Simulation summary

formula  theory  remark  single-path hopping rate in the second most favourable direction at 25 °C [s⁻¹]  single-path hopping rate in the second most favourable direction at 100 °C [s⁻¹]  single-path hopping rate in the second most favourable direction at 250 °C [s⁻¹]  single-path hopping rate in the second most favourable direction at 400 °C [s⁻¹]
lone In ad-atom on Mo(211)  transition-state theory on r²SCAN+rVV10  this method missed its lab check on barriers; the slab's magnetism may be an artefact  4.9e-11  2e-06  0.38  310
a single Ge adatom on Cu(110)  transition-state theory on r²SCAN+rVV10  this method missed its lab check on barriers  3e-12  2e-07  0.061  67